DFT results

Formula & System & Theory & r$_{min}$(Mo–Rh) measured from the solute [Å] & net Bader charge of the Mo solute [e] & Atomic volume of the Mo solute (Voronoi) [Å³] \\
\hline
Mo solute atom in the Σ9 (221)/[1-10] symmetric tilt GB of face-centred cubic Rh & lowest-energy site, one solute atom per 0.87 nm² & r²SCAN & 2.62 & 1.10 & 13.5 \\